Computed values

Crystal & Space group & System & Functional & Remark & Result \\
\hline
trigonal Nb$_{2}$HfSi$_{2}$C$_{5}$ & No. 156 & - & hybrid DFT (HSE06) & - & calculated band gap E$_{g}$ 0.00 eV \\
MoPtO4 & I41md & - & hybrid DFT (HSE06) & - & formation energy per atom -1.12 eV atom⁻¹ \\
tetragonal BeMg$_{3}$N$_{2}$O & No. 123 & - & MACE-MPA-0+D3(BJ) (machine-learned potential) & without LO-TO splitting & top zone-centre optical mode 1265 cm-1 \\
PtN2O2 & R-3m & +4.5% biaxial strain in the (0001) plane & BEEF-vdW & - & volume per atom 16.0 Å^3/atom \\
Cs3F2Br & P-3m1 & -3% biaxial strain in the (10-10) plane & DFT (r2SCAN) & - & ΔE vs. the undeformed cell 5.248 meV atom⁻¹; average in-plane normal stress (+ tensile, − compressive) -0.872 GPa \\
CdPb2S3 & Immm & +0.8% biaxial strain in the (001) plane & DFT (r2SCAN) & - & maximum first-shell bond length around sulfur 3.057 Å; strain along the (001) plane normal -0.628 % \\
tetragonal ordered Ta$_{0.5}$Nb$_{1.5}$Se & No. 99 & - & r2SCAN+D3(BJ) & - & near-Fermi-level density of states (DOS, window half-width ≈ 0.2 eV) 0.569 states/eV per atom \\
tetragonal AlZnPdRh & No. 99 & +3% uniaxial strain along [110] & DFT (r2SCAN) & - & a 3.063 Å; lattice parameter c 5.876 Å; crystal density 9.090 g/cc; average nearest-neighbor distance 2.568 Å; shortest Pd nearest-neighbour distance 2.614 Å; maximum first-shell bond length around palladium 3.063 Å \\
NaBa2AgBr6 & R3 & - & DFT (PBEsol) & - & lowest q = 0 optical phonon frequency ν$_{opt}$ (minus sign if imaginary) 41.74 cm-1; mean high-frequency relative permittivity 3.485; long-wavelength index of refraction (isotropic average) 1.867; refractive index difference n$_{e}$ − n$_{o}$ -0.024 \\
MgBiO3 & R-3 & - & MACE-MPA-0 (machine-learned potential) & - & bulk modulus K 126 GPa \\
tetragonal InScY$_{2}$N$_{4}$ & No. 123 & +3% biaxial strain in the (001) plane & MACE-MPA-0 (machine-learned potential) & - & lowest q = 0 optical phonon frequency ν$_{opt}$ (minus sign if imaginary) -195.0 cm-1 \\
hexagonal Ga$_{2}$Al$_{3}$ZnCa$_{3}$ & No. 189 & - & SevenNet-0 (machine-learned potential) & - & lowest q = 0 optical phonon frequency ν$_{opt}$ (minus sign if imaginary) 90.79 cm-1 \\
orthorhombic Al$_{3}$RhIr$_{2}$ & No. 65 & -2% biaxial strain in the (001) plane & SCAN+rVV10 & - & calculated band gap E$_{g}$ 0.00 eV \\
trigonal InNaSe$_{2}$ & No. 164 & - & DFT (PBEsol) & - & calculated direct band gap 1.152 eV \\
tetragonal ZnCaSi$_{3}$ & No. 107 & - & PET-MAD-S 1.6 (machine-learned potential) & - & volume per atom 18.1 Å^3/atom \\
cubic ordered Ba$_{0.5}$Sr$_{0.5}$Al$_{2}$ & No. 216 & - & AM05 & - & near-Fermi-level density of states (DOS, window half-width ≈ 0.2 eV) 0.537 states/eV per atom \\
trigonal Mo$_{3}$Ru$_{4}$Nb$_{2}$ & No. 164 & - & PET-OMAD-S (machine-learned potential) & - & formation energy per atom 0.07 eV atom⁻¹ \\
trigonal Cu$_{9}$Au$_{2}$Ag & No. 164 & - & DFT (PBEsol) & - & near-Fermi-level density of states (DOS, window half-width ≈ 0.4 eV) 0.269 states/eV per atom; Hill shear modulus 54.73 GPa; Young's modulus (Voigt–Reuss–Hill average) 147.8 GPa; C$_{11}$ 253.1 GPa; C$_{12}$ 125.3 GPa; C$_{13}$ 114.2 GPa \\
cubic AlLiCs$_{2}$Cl$_{6}$ & No. 225 & - & hybrid DFT (HSE06) & - & formation energy per atom -1.93 eV atom⁻¹ \\
rhombohedral Zr$_{2}$Mg$_{3}$ & No. 166 & +3% biaxial strain in the (0001) plane, other dimensions held & rVV10 & - & near-Fermi-level density of states (DOS, window half-width ≈ 0.2 eV) 0.706 states/eV per atom; ΔE vs. the undeformed cell 16.18 meV atom⁻¹; average in-plane normal stress (+ tensile, − compressive) 3.583 GPa \\
Sc2CuAg2 & I4/mmm & - & DFT (PBEsol) & - & volume per atom 17.5 Å^3/atom \\
tetragonal PdLaGe & No. 109 & - & HSE12s & - & volume per atom 23.2 Å^3/atom \\
monoclinic Zn$_{2}$Pb$_{4}$S$_{3}$Se$_{3}$ & No. 12 & on the lattice of Pb4Sn2S3Se3 & DFT (r2SCAN) & - & calculated band gap E$_{g}$ 0.95 eV \\
monoclinic AlGa$_{2}$InSb$_{2}$As$_{2}$ & No. 8 & -3% uniaxial strain along [001] & DFT (r2SCAN) & - & volume per atom 26.8 Å^3/atom \\
monoclinic Ca$_{2}$N$_{2}$H & No. 15 & - & DFT (r2SCAN) & - & crystal density 2.452 g/cc; average nearest-neighbor distance 1.899 Å; a 12.36 Å; lattice constant b 4.087 Å; lattice parameter c 6.145 Å; angle β between the conventional lattice vectors a and c 107.7 degrees \\
TlHPbF6 & P1 & - & DFT (PBEsol) & doubtful & volume per atom 16.7 Å^3/atom \\
cubic SnSr$_{6}$SiNF & No. 216 & - & DFT (PBEsol) & - & longitudinal sound velocity v$_{l}$ (polycrystalline) 4.462 km/s; transverse elastic wave velocity in the polycrystal 2.776 km/s; Debye temperature from elastic constants 305.0 K \\
half-Heusler PtHfGe & - & +0.8% biaxial strain in the (111) plane & DFT (PBEsol) & - & ΔE vs. the undeformed cell 1.853 meV atom⁻¹; average in-plane normal stress (+ tensile, − compressive) 2.309 GPa \\
tetragonal aluminum niobate (AlNbO$_{4}$) & No. 119 & +2% biaxial strain in the (001) plane & DFT (r2SCAN) & - & strain along the (001) plane normal -2.062 % \\
tetragonal Ru$_{4}$VSc$_{3}$ & No. 123 & - & DFT (PBEsol) & - & calculated band gap E$_{g}$ 0.00 eV \\
tetragonal ordered Cd$_{0.5}$Zn$_{0.5}$Te & No. 115 & - & WC & - & calculated band gap E$_{g}$ 0.69 eV \\
trigonal ordered Mg$_{0.25}$Cd$_{0.75}$Te & No. 156 & on the lattice of MgZn3Te4 & PET-OMat-S (machine-learned potential) & without LO-TO splitting & top zone-centre optical mode 301 cm-1 \\